- (110) surface of molybdenum with a 2×1 superstructure of oxygen in threefold hollows at half-monolayer coverage, surface Mo atom (bonded to O and 10 Mo, and to O of the adsorbate; 1.1 Å below the adsorbate-free surface's top heavy atom) beside intact adsorbed acetylacetone (enol), adsorbed at an areal density of 0.89/nm²: r2SCAN ΔSCF on r2SCAN+rVV10 geometries (remark: its lab check passed, but had no case like this; at best metastable, as a reacted form is lower) Mo 3d5/2 XPS peak position on a Fermi-referenced binding-energy scale calibrated with one measured line 228.26 eV, ΔE_B(Mo 3d5/2) relative to the substrate line 0.36 eV, Mo 3d5/2 core-level shift excluding final-state screening, relative to the same line of the substrate 0.50 eV, final-state relaxation term in BE(Mo 3d5/2) − BE(substrate Mo 3d5/2) -0.14 eV